Simulation summary

crystal; space group; case; theory; calculated gap between the highest occupied and lowest unoccupied levels [eV]
Sn3PtS5Se3; P3m1; Pb substituting for Sn (site 2 of 3), 1 in 9; N12; 0.055